Calculated properties

- trigonal NbRuN2 (P3m1), at 3 GPa: SCAN computed band gap 0.00 eV
- Ga3AlAs3Sb (Cm), -1.6% uniaxial strain along [001]: HSE06@PBE computed smallest direct gap 1.127 eV